Computed values

WOCl4(ads) on freestanding ML-MoS2, intact molecule, surface coverage 0.72 nm^-2
functional: r2SCAN+rVV10
shortest nonbonded distance from adsorbate W to surface S: 3.91 Å
largest change in W-Cl bond length on adsorption: 0.004 Å
largest change in W-O bond length on adsorption: -0.001 Å

2H-AlN, hydrogen–vacancy defect pair (H_i–V_N), charge state +2, C_3v symmetry
functional: r²SCAN
remark: the H fills the vacancy
mean distance from H to 3 Al neighbours (for the defect's H): 2.009 Å
net spin moment: 0 μB